{"compound": "Zr12Sn2TcSiO32", "space_group": "P1", "method": "r2SCAN", "density [g/cm³]": 5.88, "energy above competing phases [meV/atom]": 73, "cohesive energy [eV/atom]": 6.95}
{"compound": "Ca3NTe(210) surface", "space_group": "Pm-3m", "method": "r2SCAN", "work function [eV]": 2.88}
{"compound": "Ta3Be2Si", "space_group": "Fddd", "method": "r2SCAN", "volume [Å³/atom]": 13.6}
{"compound": "BiMgTaO6", "space_group": "P4_2nm", "method": "r2SCAN+rVV10", "density [g/cm³]": 7.86, "energy above competing phases [meV/atom]": 47, "cohesive energy [eV/atom]": 5.57}
{"compound": "Fe3Ni4Zn", "space_group": "P4/mmm", "method": "r2SCAN", "bulk modulus [GPa]": 187}
{"compound": "Sr2Sc2O5", "space_group": "C2/m", "method": "derived from the study of a defect (r2SCAN, against HSE06's band edges), and from the study of self-trapping (r2SCAN, with the carrier's self-interaction removed)", "cost of replacing a hole by a proton [eV]": -0.99}
{"compound": "Sr4Bi2O", "space_group": "I4/mmm", "method": "r2SCAN+rVV10", "energy of formation [eV/atom]": -1.74}
{"compound": "LaGeSe", "space_group": "P4/nmm", "method": "r2SCAN", "density [g/cm³]": 6.14, "energy above competing phases [meV/atom]": 149, "cohesive energy [eV/atom]": 4.86, "states at Fermi level [per eV per atom]": 0.46}
{"compound": "CaC6(0001) surface", "space_group": "R-3m", "method": "r2SCAN+rVV10", "surface energy [J/m2]": 0.57}
{"compound": "Hg3Cd8MoAsTe8Se3", "space_group": "P1", "method": "r2SCAN+rVV10", "net moment [μB/atom]": 0.00}
{"compound": "LiSr2IrO6", "space_group": "Cmc2_1", "method": "r2SCAN", "density [g/cm³]": 6.40, "energy above competing phases [meV/atom]": 29, "cohesive energy [eV/atom]": 4.92}
{"compound": "Rh4GaGeAs2(1-10) surface", "space_group": "P1", "method": "RPBE", "adsorption energy of H by RPBE [eV]": -0.08}